## hydroxylated α-Al2O3(0001), with 15.3 bridging OH per nm², reaction Co(CO)3(NO) → Co(CO)2(NO)* + CO (neutral ligand's displacement), 1.37 nm² cell
r²SCAN+rVV10 results
Co-O distance at the transition state (a bond that the reaction forms): 2.35 Å
Co-C distance at the transition state (a bond that the reaction breaks): 2.55 Å
lower bound on the transition state's imaginary frequency: 162 cm-1